Computed values

[PBEsol] zinc-blende BP (F-43m, No. 216), As dopant on a B site (AsB), zero net charge (remark: rough, as its electronic state depends on the k-points): arsenic–phosphorus distance for the 4 closest phosphorus neighbors = 2.28 Å, force constant k of the As–P stretch (4 nearest P atoms) = 9.9 eV/Å²